PET-MAD-S 1.6 (machine-learned potential) gives Nb2AlC MAX phase ([11-20] axis strained uniaxially by +2.4%) a volume of 14.7 Å³ per atom.
SevenNet-l3i5 (machine-learned potential) predicts that LaRu2FeO6 (R3) (+1.2% biaxial strain in the (0001) plane) has a volume of 12.0 Å³ per atom.
rev-vdW-DF2 gives NbSn2S5Se (No. 156) ([11-20] axis strained uniaxially by -2.25%) a volume of 21.8 Å³ per atom.
PET-MAD-S 1.6 (machine-learned potential) gives Au2AgSn4 (No. 166) (at 1.5 gigapascals) a volume of 23.6 Å³ per atom.
PBEsol gives VMnPt4Al2 (No. 99) a volume of 14.2 Å³ per atom.
TM predicts that Mn2Rh3Bi (No. 164) has a volume of 15.4 Å³ per atom.
HSE06 gives UNiCu4 (No. 216) a volume of 13.6 Å³ per atom.
LDA predicts that In3SbAs2 (No. 44) has a volume of 29.8 Å³ per atom.
r2SCAN+rVV10 gives V2WMn2 (No. 166) (remark: doubtful: a missing or small moment may come from starting with too little spin, or none) a volume of 12.5 Å³ per atom.
PET-OMat-S (machine-learned potential) gives InGaP2 (No. 25) a volume of 19.3 Å³ per atom.
SCAN+rVV10 gives La2BiAs (No. 123) a volume of 32.7 Å³ per atom.
PBEsol gives Pt2F5 (No. 15) a volume of 15.0 Å³ per atom.